Simulation summary

Within HSE06-D3(BJ)//r2SCAN+rVV10, the reaction O-H* + hexyne → O-(hexyne·H)* (hexyne = 3-hexyne) on hydroxylated m-ZrO2(-111), bridging OH coverage 4.5 nm⁻² (supercell area of 1.33 nm²) (remark: not checked against measurements) is found to have an E(adsorbed products) − E(separated reactants), with the surface annealed of -1.45 eV.
gaseous Sn(OH)(Me-amd) (name: (N,N'-dimethylacetamidinato)(hydroxo)tin) was studied in binary-encounter-Bethe (BEB) theory on Hartree-Fock orbitals with an ωB97M-V threshold (remark: not checked against measurements), where its total electron impact ionisation cross-section at 8 eV equals 0.0206 Å², its total electron impact ionisation cross-section at 10 eV equals 0.738 Å², its total electron impact ionisation cross-section at 12 eV equals 1.59 Å², its total electron impact ionisation cross-section at 15 eV equals 3.29 Å², its total electron impact ionisation cross-section at 20 eV equals 7.13 Å² and its total electron impact ionisation cross-section at 30 eV equals 13.1 Å².
Within transition-state theory on optB88-vdW//r2SCAN+rVV10, the reaction O-H* + HfCl4 → O-HfCl3* + HCl at a full inhibitor layer of benzotriazole (bound by benzotriazole + OH* → C6H4N3* + H2O; 2.1 per nm²), less one molecule per cell, on a-SiO2 (4.1 OH/nm²) (1.45 nm² supercell, gas pressure 10 Pa) (remark: not checked against measurements; one patch of a glass that a learned potential made; the reference layer relaxed to a lower form; the slab has a lower form; with estimated vibrations) is found to have an Arrhenius activation energy at 250 °C, relative to the adsorbed state of 1.18 eV, a log10 of the rate constant from the adsorbed state in s⁻¹ at 250 °C of 1.7, a log10(k_−1/s⁻¹) for the reverse step at 250 °C of 10.9 and a log10 of the reactive sticking probability at 250 °C of -2.2.
The (In(Si) + V(Si)) complex in diamond cubic Si (Fd-3m) (charge 0, spin 1/2, about C2h symmetry, nucleus: In with 6 Si at 2.85 to 2.87 Å, part of the defect, 2.85 Å from the atom with the most spin) was studied in hybrid DFT (HSE06) (remark: sensitive to the k-mesh; the isotropic part lacks core polarization), where its principal ¹¹⁵In hyperfine coupling constant of smallest magnitude equals -371 MHz, its ¹¹⁵In A-tensor principal component (middle in magnitude) equals -379 MHz and its ¹¹⁵In HFC tensor principal value of greatest magnitude equals -388 MHz.
Within optB88-vdW//rev-vdW-DF2, Si2H6* dissociation to 2 SiH3* on the Mo(110) surface covered with 4.5 N(CH3)2 per nm² (A = 1.12 nm²) (remark: the same calculation in rev-vdW-DF2 missed its lab check on clean surfaces' barriers; it may split as it lands; only an estimate, as no saddle converged) is found to have an activation barrier relative to the adsorbed reactant of 1.01 eV.
an O vacancy with added F near the interface of HfO2/SiO2 on Si0.75Ge0.25(001) strained to Si (interface 1: top Si0.75Ge0.25(001) face/a-SiO2, site 0.1 Å into the SiO2) was studied in DFT (r2SCAN) (remark: one site in one model; a metastable level in HSE06; the same calculation in HSE06 missed its lab check), where its (+1/0) charge transition level above the VBM of Si0.75Ge0.25 equals 0.41 eV and its (0/-1) charge transition level above the VBM of Si0.75Ge0.25 equals 0.16 eV.
Within DFT-PBEsol, the band of the bend of OH bonded to two Hf (the lower in wavenumber of 2 such; 2 modes per cell) at the reacting site before the step O-H* + SiMe3(NMe2) → O-SiMe3* + HNMe2 on HfO2(-111) (monoclinic, hydroxylated, terminal OH 2.3/nm², bridging OH 2.3/nm²) (simulation cell of 1.3 nm²) (remark: not checked against measurements; rough, from few k-points) is found to have an integrated IR absorption intensity per cell, summed over both in-plane polarisations of 270 km/mol.
The reaction H2O(g) → O(surface) + H2(g) on clean Pt(111) surface after uptake of 7.5 O atoms/nm² (cell area 0.80 nm²) was studied in r2SCAN+rVV10 (remark: this method missed its lab check; a rebuilt layer, which a real surface needn't reach; r2SCAN+rVV10's magnetism here may be an artefact), where its cumulative average reaction energy up to this coverage, starting from zero equals 1.39 eV.
aqueous [Pt(NH3)4]²⁺ (square planar, singlet) was studied in B3LYP-D4/C-PCM with no outer waters, where its highest ν_harm equals 3534 cm-1.
Within r2SCAN+rVV10, a tetragonal PbTiO3(001) thin film (space group P4mm) with platinum (001) top and bottom electrodes shorted together (17 cation planes thick, ending in PbO, fcc Pt strained to fit the film, abrupt single-domain model, with Ca in place of all the outermost cations at its top interface, polarized toward the top interface, at the interface that the polarization points toward) (remark: not checked against measurements) is found to have a d_int (last cation plane of the film to first plane of the electrode) of 2.72 angstrom, a buckling of the interfacial electrode plane of 0.09 angstrom, an areal charge density σ of the nearer electrode half from Bader analysis of -2.21 e/nm², a Bader atomic charge averaged over the film's outermost O atoms of -1.21 e and a max. height of film O above the film's terminating cation layer of 0.01 angstrom.
The reaction O-H* + MoO2Cl2 → O-MoO2Cl* + HCl at a full inhibitor layer of butyl(dimethylamino)dimethylsilane (bound by SiMe2(nBu)(NMe2) + H* → SiC6H15* + C2H7N; 2.7 per nm²) on a-Al2O3 (7.2 OH/nm²) (supercell area of 1.11 nm²) was studied in r2SCAN+rVV10 (remark: not checked against measurements; one patch of a glass that a learned potential made; the slab has a lower form), where its transition-state energy relative to the separated reactants equals 1.10 eV, its energy barrier with respect to the adsorbed state equals 1.57 eV, its ΔE_rxn (separated reactants → adsorbed products) equals 0.82 eV and its overall reaction energy, separated reactants to separated products equals 0.67 eV.
a Si3≡Si• dangling bond near the HfO2/Si(001) interface (0.6 Å into the Si from interface 1, the upper (001) face of Si against HfO2, total charge 0, reaction: Si• + H2 → Si-H + H) was studied in HISS (remark: one path at one site in one model; the released atom ends up bonded, not free; the same calculation in HSE06 missed its lab check), where its E_TS − E_IS equals 1.10 eV, its E_a,rev equals 0.76 eV and its reaction energy (negative = exothermic) equals 0.34 eV.
gaseous Ga(NMe2)2⁺ (singlet, cation of: bis(dimethylamido)gallium) was studied in ωB97X-D3(BJ), where its Ga–N distance (center to ligand) equals 1.744 angstrom and its angle subtended at Ga by two N atoms equals 180 deg.
A surface Ti atom (bonded to 5 N, and to F of the adsorbate; 0.1 Å above the adsorbate-free surface's top heavy atom; one of 2 alike) beside reacted XeF2 (split into Xe (on Ti) and 2 × F (on Ti)) on clean TiN(100) surface (adsorbate coverage of 0.86 per nm²) was studied in r2SCAN ΔSCF on r2SCAN+rVV10 geometries (remark: its lab check passed, but had no case like this; other products may be lower), where its ΔBE(Ti 2p3/2) vs. the substrate peak equals 0.92 eV, its Ti 2p3/2 initial-state shift vs. the substrate line equals 0.88 eV and its final-state contribution to the Ti 2p3/2 core-level shift relative to the substrate peak equals 0.04 eV.
Within ωB97M-V//ωB97X-D3(BJ), the gas-phase dissociation RuEt(CO)2⁻ → RuEt(CO)⁻ + CO (remark: not checked against measurements; unsure, as CCSD(T) disagrees; a ground state's spin is unsure) is found to have a ΔE_diss(0 K) of 2.55 eV.
Within ωB97M-V//ωB97X-D3(BJ), the gas-phase electron-impact dissociative ionization LiCl + e⁻ → Li⁺ + Cl + 2e⁻ (remark: not checked against measurements) is found to have a thermochemical threshold E_th(0 K) of 10.19 eV.